Ag2ZnSnS4 (space group I-42m), at 4.5 GPa by r2SCAN0 => calculated band-gap energy 2.42 eV
Lu₂O₂Cl₅ (space group Cmmm) by HSE06 => calculated band-gap energy 0.00 eV
Bi₈O₈Te₃S (space group P4/mmm) by PBEsol => calculated band-gap energy 0.00 eV
monoclinic manganese metagermanate, spins ferromagnetic by B1WC => calculated band-gap energy 1.76 eV
Mn₃Pd₄In (space group I4/mmm), at 4 GPa by PBEsol+DMFT (remark: not the ground state) => calculated band-gap energy 0.00 eV
C₃H₃N₇O₃ (space group P1̄) by r2SCAN+D3(BJ) => calculated band-gap energy 3.33 eV
Ca₈Hg₆AlCd (space group Cmmm) by r2SCAN => calculated band-gap energy 0.00 eV
YScAu₂Ge₂ (space group P3m1) by r2SCAN+rVV10 => calculated band-gap energy 0.00 eV